Simulation summary

| formula | space group | functional | result |
|---|---|---|---|
| tungsten digermanide | I4/mmm, no. 139 | DFT-r2SCAN | charge-current spin polarization Pj (majority spin positive) 0.00 %; min. plasma freq. over all directions 2.64 eV; largest principal plasma frequency 3.39 eV; product of bulk resistivity and electron mean free path 35.9 10⁻¹⁶ Ω m²; best-axis resistivity scaling figure of merit ρ0 × λ 28.4 10⁻¹⁶ Ω m²; ρλ figure of merit along the least favorable axis 41.3 10⁻¹⁶ Ω m² |
| Au5Sn4Sb | R-3m | DFT-r2SCAN | charge-current spin polarization Pj (majority spin positive) 0.00 %; min. plasma freq. over all directions 7.71 eV; largest principal plasma frequency 8.37 eV; product of bulk resistivity and electron mean free path 9.1 10⁻¹⁶ Ω m²; best-axis resistivity scaling figure of merit ρ0 × λ 8.6 10⁻¹⁶ Ω m²; ρλ figure of merit along the least favorable axis 10.2 10⁻¹⁶ Ω m² |
| MgPd₂Si | Cmcm, no. 63 | r²SCAN+rVV10 | charge-current spin polarization Pj (majority spin positive) 0.00 %; rms Fermi velocity 6.92 10⁵ m/s; min. plasma freq. over all directions 4.22 eV; product of bulk resistivity and electron mean free path 15.8 10⁻¹⁶ Ω m²; best-axis resistivity scaling figure of merit ρ0 × λ 12.6 10⁻¹⁶ Ω m²; ρλ figure of merit along the least favorable axis 18.4 10⁻¹⁶ Ω m² |
| SrAl₂Ge₂ | P3̄m1, no. 164 | DFT-r2SCAN | charge-current spin polarization Pj (majority spin positive) 0.00 %; min. plasma freq. over all directions 0.48 eV; largest principal plasma frequency 0.93 eV; product of bulk resistivity and electron mean free path 272.6 10⁻¹⁶ Ω m²; best-axis resistivity scaling figure of merit ρ0 × λ 213.2 10⁻¹⁶ Ω m²; ρλ figure of merit along the least favorable axis 615.1 10⁻¹⁶ Ω m² |
| Nb₃Mo₂ | I4/mmm, no. 139 | r²SCAN+rVV10 | charge-current spin polarization Pj (majority spin positive) 0.00 %; rms Fermi velocity 7.56 10⁵ m/s; min. plasma freq. over all directions 6.47 eV; product of bulk resistivity and electron mean free path 7.0 10⁻¹⁶ Ω m²; best-axis resistivity scaling figure of merit ρ0 × λ 6.3 10⁻¹⁶ Ω m²; ρλ figure of merit along the least favorable axis 9.2 10⁻¹⁶ Ω m² |
| Y₄TeSe₃ | P6₃/mmc, no. 194 | DFT-r2SCAN | charge-current spin polarization Pj (majority spin positive) 0.00 %; min. plasma freq. over all directions 1.93 eV; largest principal plasma frequency 2.95 eV; product of bulk resistivity and electron mean free path 32.0 10⁻¹⁶ Ω m²; best-axis resistivity scaling figure of merit ρ0 × λ 26.9 10⁻¹⁶ Ω m²; ρλ figure of merit along the least favorable axis 50.9 10⁻¹⁶ Ω m² |
| Sc₃HfN₄ | Cmmm, no. 65 | DFT-r2SCAN | charge-current spin polarization Pj (majority spin positive) 0.00 %; min. plasma freq. over all directions 5.02 eV; largest principal plasma frequency 5.23 eV; product of bulk resistivity and electron mean free path 16.4 10⁻¹⁶ Ω m²; best-axis resistivity scaling figure of merit ρ0 × λ 16.0 10⁻¹⁶ Ω m²; ρλ figure of merit along the least favorable axis 17.3 10⁻¹⁶ Ω m² |
| TlSn₂Se₃ | Immm, no. 71 | r²SCAN+rVV10 | charge-current spin polarization Pj (majority spin positive) 0.00 %; rms Fermi velocity 6.82 10⁵ m/s; min. plasma freq. over all directions 3.67 eV; product of bulk resistivity and electron mean free path 19.9 10⁻¹⁶ Ω m²; best-axis resistivity scaling figure of merit ρ0 × λ 13.5 10⁻¹⁶ Ω m²; ρλ figure of merit along the least favorable axis 27.1 10⁻¹⁶ Ω m² |
| Co₂Ga₂Ge | P3̄m1, no. 164 | r²SCAN+rVV10 | charge-current spin polarization Pj (majority spin positive) 0.00 %; rms Fermi velocity 4.37 10⁵ m/s; min. plasma freq. over all directions 3.81 eV; product of bulk resistivity and electron mean free path 10.0 10⁻¹⁶ Ω m²; best-axis resistivity scaling figure of merit ρ0 × λ 8.5 10⁻¹⁶ Ω m²; ρλ figure of merit along the least favorable axis 15.6 10⁻¹⁶ Ω m² |
| NiRh₂Se₄ | C2/m, no. 12 | r²SCAN+rVV10 | charge-current spin polarization Pj (majority spin positive) 0.00 %; rms Fermi velocity 2.16 10⁵ m/s; min. plasma freq. over all directions 1.55 eV; product of bulk resistivity and electron mean free path 42.4 10⁻¹⁶ Ω m²; best-axis resistivity scaling figure of merit ρ0 × λ 36.2 10⁻¹⁶ Ω m²; ρλ figure of merit along the least favorable axis 48.7 10⁻¹⁶ Ω m² |
| Li₆MgSn₂ | Pnnm, no. 58 | DFT-r2SCAN | charge-current spin polarization Pj (majority spin positive) 0.00 %; min. plasma freq. over all directions 2.44 eV; largest principal plasma frequency 3.20 eV; product of bulk resistivity and electron mean free path 43.6 10⁻¹⁶ Ω m²; best-axis resistivity scaling figure of merit ρ0 × λ 32.8 10⁻¹⁶ Ω m²; ρλ figure of merit along the least favorable axis 60.0 10⁻¹⁶ Ω m² |
| NbNiB2 | Pnma | DFT-r2SCAN | charge-current spin polarization Pj (majority spin positive) 0.00 %; min. plasma freq. over all directions 1.92 eV; largest principal plasma frequency 3.63 eV; product of bulk resistivity and electron mean free path 22.6 10⁻¹⁶ Ω m²; best-axis resistivity scaling figure of merit ρ0 × λ 15.3 10⁻¹⁶ Ω m²; ρλ figure of merit along the least favorable axis 48.2 10⁻¹⁶ Ω m² |
| Mo3Se4 | R-3 | DFT-r2SCAN | charge-current spin polarization Pj (majority spin positive) 0.00 %; min. plasma freq. over all directions 0.71 eV; largest principal plasma frequency 1.10 eV; product of bulk resistivity and electron mean free path 82.6 10⁻¹⁶ Ω m²; best-axis resistivity scaling figure of merit ρ0 × λ 69.9 10⁻¹⁶ Ω m²; ρλ figure of merit along the least favorable axis 129.6 10⁻¹⁶ Ω m² |
| Li₄CdIn₃ | Im3̄m, no. 229 | r²SCAN+rVV10 | charge-current spin polarization Pj (majority spin positive) 0.00 %; rms Fermi velocity 11.99 10⁵ m/s; min. plasma freq. over all directions 7.39 eV; product of bulk resistivity and electron mean free path 11.1 10⁻¹⁶ Ω m²; best-axis resistivity scaling figure of merit ρ0 × λ 11.1 10⁻¹⁶ Ω m²; ρλ figure of merit along the least favorable axis 11.1 10⁻¹⁶ Ω m² |
| Sr₄Cd₂N | I4₁/amd, no. 141 | DFT-r2SCAN | charge-current spin polarization Pj (majority spin positive) 0.00 %; min. plasma freq. over all directions 1.22 eV; largest principal plasma frequency 1.53 eV; product of bulk resistivity and electron mean free path 70.4 10⁻¹⁶ Ω m²; best-axis resistivity scaling figure of merit ρ0 × λ 66.8 10⁻¹⁶ Ω m²; ρλ figure of merit along the least favorable axis 78.9 10⁻¹⁶ Ω m² |
| Pt5Ge | C2/m | DFT-r2SCAN | charge-current spin polarization Pj (majority spin positive) 0.00 %; min. plasma freq. over all directions 3.43 eV; largest principal plasma frequency 5.73 eV; product of bulk resistivity and electron mean free path 11.1 10⁻¹⁶ Ω m²; best-axis resistivity scaling figure of merit ρ0 × λ 7.8 10⁻¹⁶ Ω m²; ρλ figure of merit along the least favorable axis 17.5 10⁻¹⁶ Ω m² |
| Fe2GeSi | P4/mmm | DFT-r2SCAN | charge-current spin polarization Pj (majority spin positive) 0.00 %; min. plasma freq. over all directions 3.68 eV; largest principal plasma frequency 3.79 eV; product of bulk resistivity and electron mean free path 27.6 10⁻¹⁶ Ω m²; best-axis resistivity scaling figure of merit ρ0 × λ 27.3 10⁻¹⁶ Ω m²; ρλ figure of merit along the least favorable axis 28.4 10⁻¹⁶ Ω m² |
| Li₃Sn₄Se₈ | C2/m, no. 12 | r²SCAN+rVV10 | charge-current spin polarization Pj (majority spin positive) 0.00 %; rms Fermi velocity 6.49 10⁵ m/s; min. plasma freq. over all directions 2.70 eV; product of bulk resistivity and electron mean free path 34.5 10⁻¹⁶ Ω m²; best-axis resistivity scaling figure of merit ρ0 × λ 27.9 10⁻¹⁶ Ω m²; ρλ figure of merit along the least favorable axis 43.4 10⁻¹⁶ Ω m² |
| LiTa₂Se₄ | Pnnm, no. 58 | r²SCAN+rVV10 | charge-current spin polarization Pj (majority spin positive) 0.00 %; rms Fermi velocity 3.49 10⁵ m/s; min. plasma freq. over all directions 1.30 eV; product of bulk resistivity and electron mean free path 27.5 10⁻¹⁶ Ω m²; best-axis resistivity scaling figure of merit ρ0 × λ 19.2 10⁻¹⁶ Ω m²; ρλ figure of merit along the least favorable axis 89.2 10⁻¹⁶ Ω m² |
| cubic SrVO3 | Pm-3m | DFT-r2SCAN | charge-current spin polarization Pj (majority spin positive) 100 %; min. plasma freq. over all directions 3.27 eV; largest principal plasma frequency 3.27 eV; product of bulk resistivity and electron mean free path 19.0 10⁻¹⁶ Ω m²; best-axis resistivity scaling figure of merit ρ0 × λ 19.0 10⁻¹⁶ Ω m²; ρλ figure of merit along the least favorable axis 19.0 10⁻¹⁶ Ω m² |
| Pd₆Au₃In | P2₁/m, no. 11 | DFT-r2SCAN | charge-current spin polarization Pj (majority spin positive) 0.00 %; min. plasma freq. over all directions 4.22 eV; largest principal plasma frequency 4.72 eV; product of bulk resistivity and electron mean free path 14.2 10⁻¹⁶ Ω m²; best-axis resistivity scaling figure of merit ρ0 × λ 13.0 10⁻¹⁶ Ω m²; ρλ figure of merit along the least favorable axis 15.9 10⁻¹⁶ Ω m² |
| CoAl4 | Cmmm | DFT-r2SCAN | charge-current spin polarization Pj (majority spin positive) 0.00 %; min. plasma freq. over all directions 3.62 eV; largest principal plasma frequency 5.84 eV; product of bulk resistivity and electron mean free path 18.5 10⁻¹⁶ Ω m²; best-axis resistivity scaling figure of merit ρ0 × λ 13.2 10⁻¹⁶ Ω m²; ρλ figure of merit along the least favorable axis 26.3 10⁻¹⁶ Ω m² |
| InGeTe₂ | R3̄m, no. 166 | r²SCAN+rVV10 | charge-current spin polarization Pj (majority spin positive) 0.00 %; rms Fermi velocity 8.42 10⁵ m/s; min. plasma freq. over all directions 5.00 eV; product of bulk resistivity and electron mean free path 17.1 10⁻¹⁶ Ω m²; best-axis resistivity scaling figure of merit ρ0 × λ 15.9 10⁻¹⁶ Ω m²; ρλ figure of merit along the least favorable axis 17.7 10⁻¹⁶ Ω m² |
| Sc₃C | R3̄m, no. 166 | DFT-r2SCAN | charge-current spin polarization Pj (majority spin positive) 0.00 %; min. plasma freq. over all directions 0.61 eV; largest principal plasma frequency 2.41 eV; product of bulk resistivity and electron mean free path 27.1 10⁻¹⁶ Ω m²; best-axis resistivity scaling figure of merit ρ0 × λ 18.7 10⁻¹⁶ Ω m²; ρλ figure of merit along the least favorable axis 250.0 10⁻¹⁶ Ω m² |
| IrBi₂ | P2₁/c, no. 14 | r²SCAN+rVV10 | charge-current spin polarization Pj (majority spin positive) 0.00 %; rms Fermi velocity 4.04 10⁵ m/s; min. plasma freq. over all directions 0.72 eV; product of bulk resistivity and electron mean free path 163.1 10⁻¹⁶ Ω m²; best-axis resistivity scaling figure of merit ρ0 × λ 127.9 10⁻¹⁶ Ω m²; ρλ figure of merit along the least favorable axis 363.3 10⁻¹⁶ Ω m² |
| AuGeTe | Pmn2₁, no. 31 | r²SCAN+rVV10 | charge-current spin polarization Pj (majority spin positive) 0.00 %; rms Fermi velocity 6.63 10⁵ m/s; min. plasma freq. over all directions 1.40 eV; product of bulk resistivity and electron mean free path 25.6 10⁻¹⁶ Ω m²; best-axis resistivity scaling figure of merit ρ0 × λ 15.7 10⁻¹⁶ Ω m²; ρλ figure of merit along the least favorable axis 112.5 10⁻¹⁶ Ω m² |
| LiMg₂Ag₂ | Cmcm, no. 63 | DFT-r2SCAN | charge-current spin polarization Pj (majority spin positive) 0.00 %; min. plasma freq. over all directions 6.76 eV; largest principal plasma frequency 7.48 eV; product of bulk resistivity and electron mean free path 10.5 10⁻¹⁶ Ω m²; best-axis resistivity scaling figure of merit ρ0 × λ 9.6 10⁻¹⁶ Ω m²; ρλ figure of merit along the least favorable axis 12.0 10⁻¹⁶ Ω m² |
| Hf₃Te | Pm3̄m, no. 221 | DFT-r2SCAN | charge-current spin polarization Pj (majority spin positive) 0.00 %; min. plasma freq. over all directions 4.66 eV; largest principal plasma frequency 4.66 eV; product of bulk resistivity and electron mean free path 11.2 10⁻¹⁶ Ω m²; best-axis resistivity scaling figure of merit ρ0 × λ 11.2 10⁻¹⁶ Ω m²; ρλ figure of merit along the least favorable axis 11.2 10⁻¹⁶ Ω m² |
| LiAu₃ | Pm3̄m, no. 221 | DFT-r2SCAN | charge-current spin polarization Pj (majority spin positive) 0.00 %; min. plasma freq. over all directions 6.65 eV; largest principal plasma frequency 6.65 eV; product of bulk resistivity and electron mean free path 12.0 10⁻¹⁶ Ω m²; best-axis resistivity scaling figure of merit ρ0 × λ 12.0 10⁻¹⁶ Ω m²; ρλ figure of merit along the least favorable axis 12.0 10⁻¹⁶ Ω m² |
| SrGe2 | P-3m1 | DFT-r2SCAN | charge-current spin polarization Pj (majority spin positive) 0.00 %; min. plasma freq. over all directions 1.06 eV; largest principal plasma frequency 1.83 eV; product of bulk resistivity and electron mean free path 109.0 10⁻¹⁶ Ω m²; best-axis resistivity scaling figure of merit ρ0 × λ 85.4 10⁻¹⁶ Ω m²; ρλ figure of merit along the least favorable axis 243.1 10⁻¹⁶ Ω m² |
| RbSrNb₂O₆ | P4/mmm, no. 123 | DFT-r2SCAN | charge-current spin polarization Pj (majority spin positive) 0.00 %; min. plasma freq. over all directions 3.77 eV; largest principal plasma frequency 3.87 eV; product of bulk resistivity and electron mean free path 21.1 10⁻¹⁶ Ω m²; best-axis resistivity scaling figure of merit ρ0 × λ 20.4 10⁻¹⁶ Ω m²; ρλ figure of merit along the least favorable axis 21.5 10⁻¹⁶ Ω m² |
| Th3P4-type La₃Se₄ | - | DFT-r2SCAN | charge-current spin polarization Pj (majority spin positive) 0.00 %; min. plasma freq. over all directions 2.00 eV; largest principal plasma frequency 2.00 eV; product of bulk resistivity and electron mean free path 25.8 10⁻¹⁶ Ω m²; best-axis resistivity scaling figure of merit ρ0 × λ 25.8 10⁻¹⁶ Ω m²; ρλ figure of merit along the least favorable axis 25.8 10⁻¹⁶ Ω m² |